crystal; space group; functional; formation enthalpy [eV per atom]
TiPdGe; Pnma; GGA-PBEsol; -0.79